{"formula": "Li₃(CN₂)(N₃)", "sg": "#160", "xc": "r2SCAN meta-GGA", "volume [Å³ per atom]": 11.8}
{"formula": "As₃SeS₅I", "sg": "#2", "xc": "r2SCAN+D4", "net magnetic moment [μB per atom]": 0.00}
{"formula": "Hf2NbO6Br", "sg": "Pm", "xc": "HSE06 hybrid DFT", "calculated least direct gap [eV]": 1.96}
{"formula": "Mo₃B₂Se₉", "sg": "#189", "xc": "r2SCAN+D4", "net magnetic moment [μB per atom]": 0.00}
{"formula": "K2TeI6", "sg": "P21/c", "xc": "r2SCAN+rVV10", "net magnetic moment [μB per atom]": 0.00}
{"formula": "K5Fe2P4", "sg": "C2", "xc": "r2SCAN meta-GGA", "largest atomic moment [μB]": 2.59, "magnetisation [T]": 0.00, "lead of parallel spins over the best other order [meV per magnetic atom]": -235.3}
{"formula": "CaO2", "sg": "I4/mmm", "xc": "DD-r2SCANH", "calculated band gap [eV]": 6.81}
{"formula": "C₄OS₅", "sg": "#4", "xc": "r2SCAN+D4", "formation energy [eV per atom]": 0.10}